DFT results

r2SCAN meta-GGA predicts that Sc₃Ni₂Al₄ (Cmcm, No. 63) has an energy of formation of -0.64 eV/atom.